DFT results

Compound  System  Method  Remark  Result
oxygen interstitial in low-density a-InGaZnO$_4$ with a density of 5.24 g cm⁻³  at a site where it rests at charge 0 as a peroxide ion, with O bonded to Ga at 1.93 Å, In at 2.28 Å, and O bonded to Zn at 1.96 Å, In at 2.22 Å  r²SCAN  a learned potential made the glass; not checked against measurements, and a related check on crystals missed; a single hole may be bound too weakly; one site in one model; a lower form of another sort isn't counted  effective Hubbard correlation energy U of the defect -0.39 eV
interstitial H near the interface of Al2O3 on As-terminated In0.5Ga0.5As(001)  1.2 Å into the In0.5Ga0.5As from interface 2, the lower As-terminated (001) face of In0.5Ga0.5As against Al2O3, bonded to 1 As at charge +1, bonded to 1 As at charge -1  r²SCAN  one site in one model; includes a wider rearrangement of the stack; the same calculation in HSE06 missed its lab check  U_eff (q = 0) -2.90 eV
interstitial H in the Si$_3$N$_4$/Si(001) interface region  0.3 Å into the Si from interface 2, bonded to 1 N at charge +1, bonded to 1 Si at charge -1  HSE06  one site in one model; the H stays a proton, with its electrons on the stack's own atoms; this method missed its lab check  U_eff (q = 0) -0.52 eV
O vacancy near the amorphous HfO$_2$/amorphous InGaZnO$_4$ interface  2.7 Å into the amorphous InGaZnO4 from interface 1, at a site bonded to 1 Ga + 1 In + 1 Zn  HSE06  one site in one model; a lower structure may be missing; this method missed its lab check  U_eff (q = +1) -0.54 eV
O vacancy near the amorphous HfO$_2$/amorphous InGaZn$_4$O$_7$ interface  4.0 Å into the amorphous InGaZn4O7 from interface 1, at a site bonded to 1 In + 3 Zn  r²SCAN  one site in one model; a nearby site is lower; a lower state of another sort isn't counted; not converged with the cell's size; a lower structure may be missing; the same calculation in HSE06 missed its lab check  U_eff (q = +1) -0.83 eV
Si(111)/SiO$_2$ interface, model 2  Si dangling bond (backed by three Si, a centre of the Pb family) near the interface, 1.6 Å into the Si from interface 1  r²SCAN  one site in one model; the same calculation in HSE06 failed its lab check  U_eff (q = 0) 0.86 eV
O vacancy near the amorphous SiO$_2$/amorphous InGaZnO$_4$ interface  3.1 Å into the amorphous InGaZnO4 from interface 2, at a site bonded to 1 Ga + 1 In + 1 Zn  r²SCAN  one site in one model; not converged with the cell's size; a lower structure may be missing; the same calculation in HSE06 missed its lab check  U_eff (q = +1) -0.07 eV
interstitial O in amorphous Ga-Zn oxide (Ga:Zn = 1:2)  at a site where it rests at charge 0 as a peroxide ion, with O bonded to Ga at 1.90 Å, Zn at 2.08 Å, and O bonded to Zn at 1.92 Å, Zn at 1.98 Å  DD-PBE0  a learned potential made the glass; not checked against measurements, and a related check on crystals missed; a single hole may be bound too weakly; one site in one model; a lower form of another sort isn't counted  effective Hubbard correlation energy U of the defect -1.17 eV
amorphous indium gallium zinc oxide (In:Ga:Zn = 1:2:1 in atomic ratio) with interstitial oxygen  at a site where it rests at charge 0 as a peroxide ion, with O bonded to Zn at 2.08 Å, Ga at 2.17 Å, In at 2.22 Å, and O bonded to Ga at 2.12 Å, In at 2.18 Å  HSE06 (relaxed in HSE06)  a learned potential made the glass; not checked against measurements, and a related check on crystals missed; one site in one model; a lower form of another sort isn't counted  effective Hubbard correlation energy U of the defect -1.16 eV
oxygen interstitial (O_i) in amorphous Ga-Zn oxide with Ga:Zn = 2:1  at a site where it rests at charge 0 as a peroxide ion, with O bonded to Ga at 2.04 Å, Ga at 2.21 Å, and O bonded to Zn at 1.94 Å, Ga at 2.03 Å  HSE06  a learned potential made the glass; not checked against measurements, and a related check on crystals missed; a single hole may be bound too weakly; one site in one model  effective Hubbard correlation energy U of the defect -0.51 eV
oxygen interstitial (O_i) in amorphous In-Ga oxide with In:Ga = 1:2  at a site where it rests at charge 0 as a peroxide ion, with O bonded to Ga at 2.00 Å, In at 2.27 Å, and O bonded to Ga at 1.91 Å, Ga at 2.02 Å  HSE06  a learned potential made the glass; not checked against measurements, and a related check on crystals missed; a single hole may be bound too weakly; one site in one model  effective Hubbard correlation energy U of the defect -0.14 eV
interstitial O in amorphous In-Zn oxide (In:Zn = 2:1)  at a site where it rests at charge 0 as a peroxide ion, with O bonded to In at 2.18 Å, In at 2.28 Å, In at 2.38 Å, In at 2.59 Å, and O bonded to In at 2.23 Å, In at 2.33 Å, In at 2.49 Å  HISS  a learned potential made the glass; not checked against measurements, and a related check on crystals missed; a single hole may be bound too weakly; one site in one model; a lower form of another sort isn't counted  effective Hubbard correlation energy U of the defect -0.85 eV
O vacancy near the amorphous Hf$_{0.5}$Zr$_{0.5}$O$_2$/amorphous SiO$_2$ interface  5.6 Å into the amorphous Hf0.5Zr0.5O2 from interface 1, at a site bonded to 3 Zr  r²SCAN  one site in one model; not converged with the cell's size; a lower structure may be missing; the same calculation in HSE06 missed its lab check  U_eff (q = +1) 0.31 eV
peroxide defect formed by hole self-trapping (charge state +2) in amorphous In-Ga-Zn-O (In:Ga:Zn = 3:1:1)  on atoms within a few Å of an O site at the top of the valence band, originally bonded to Ga at 1.83 Å, Zn at 2.03 Å, In at 2.10 Å  HSE06  a learned potential made the glass; not checked against measurements, and a related check on crystals missed; a single hole may be bound too weakly; one site in one model  effective Hubbard correlation energy U of the defect -0.15 eV
substitutional carbon on the silicon site in the vicinity of the polar-face 4H-SiC/SiO$_2$ interface  3.2 Å into the 4H-SiC from interface 1, the Si face, (0001), of 4H-SiC against SiO2, at a site bonded to 4 C  r²SCAN  one site in one model; the same calculation in HSE06 missed its lab check  U_eff (q = 0) 3.28 eV
interstitial O$_2$ molecule in amorphous In-Ga-Zn oxide (In:Ga:Zn = 2:1:1)  at a site beside a void where it rests at charge 0 as a triplet O2 molecule, with O bonded to In at 2.61 Å, and O bonded to Zn at 2.30 Å  HISS  a learned potential made the glass; not checked against measurements, and a related check on crystals missed; one site in one model; includes a lasting rearrangement of the glass  effective Hubbard correlation energy U of the defect 0.46 eV
N dopant at the O site of amorphous In-Zn-O with cation ratio In:Zn = 1:3  at an O site originally bonded to Zn at 1.93 Å, Zn at 2.02 Å, Zn at 2.03 Å, In at 2.11 Å  HSE06  a learned potential made the glass; not checked against measurements, and a related check on crystals missed; a single hole may be bound too weakly; one site in one model  effective Hubbard correlation energy U of the defect -0.14 eV
N occupying the oxygen site in amorphous 5:1:6 In-Ga-Zn oxide  at an O site originally bonded to Ga at 1.82 Å, Zn at 1.85 Å, In at 2.06 Å  HISS  a learned potential made the glass; not checked against measurements, and a related check on crystals missed; a single hole may be bound too weakly; one site in one model  effective Hubbard correlation energy U of the defect -0.01 eV
N vacancy close to the Al$_{0.25}$Ga$_{0.75}$N(0001)/Al$_2$O$_3$ interface  4.0 Å into the Al0.25Ga0.75N from interface 1, the Ga face, (0001), of Al0.25Ga0.75N against Al2O3, at a site bonded to 2 Al + 2 Ga  r²SCAN  one site in one model; the same calculation in HSE06 missed its lab check  U_eff (q = +2) 0.07 eV; U_eff (q = +1) 2.58 eV; U_eff (q = 0) 0.35 eV; U_eff (q = -1) 0.71 eV
interstitial H near the a-ZrO$_2$/a-Al$_2$O$_3$ interface  2.2 Å into the amorphous Al2O3 from interface 1, bonded to 1 O at charge +1, bonded to 1 Al at charge -1  r²SCAN  one site in one model; the H stays a proton, with its electrons on the stack's own atoms; the same calculation in HSE06 missed its lab check  U_eff (q = 0) -1.23 eV
interstitially incorporated O$_2$ molecule in amorphous indium-gallium oxide (In:Ga molar ratio of 1:1)  at a site beside a void where it rests at charge 0 as a triplet O2 molecule, with O bonded to no metal, and O bonded to no metal  HISS  a learned potential made the glass; not checked against measurements, and a related check on crystals missed; one site in one model  effective Hubbard correlation energy U of the defect 0.75 eV
defect of charge +2 consisting of holes self-trapped as a peroxide in non-crystalline In$_2$O$_3$  on atoms within a few Å of an O site at the top of the valence band, originally bonded to In at 2.09 Å, In at 2.15 Å, In at 2.25 Å  HSE06  a learned potential made the glass; not checked against measurements, and a related check on crystals missed; a single hole may be bound too weakly; one site in one model; includes a lasting rearrangement of the glass  effective Hubbard correlation energy U of the defect -0.66 eV
interstitial O in amorphous In-Ga oxide (In:Ga = 1:5)  at a site where it rests at charge 0 as a peroxide ion, with O bonded to Ga at 1.99 Å, Ga at 2.07 Å, and O bonded to Ga at 1.88 Å, Ga at 2.34 Å  DD-PBE0  a learned potential made the glass; not checked against measurements, and a related check on crystals missed; a single hole may be bound too weakly; one site in one model; a lower form of another sort isn't counted  effective Hubbard correlation energy U of the defect -0.53 eV
N occupying the oxygen site in amorphous 5:1:3 In-Ga-Zn oxide  at an O site originally bonded to Zn at 1.91 Å, Zn at 1.99 Å, In at 2.25 Å  HSE06 (relaxed in HSE06)  a learned potential made the glass; not checked against measurements, and a related check on crystals missed; one site in one model  effective Hubbard correlation energy U of the defect -0.49 eV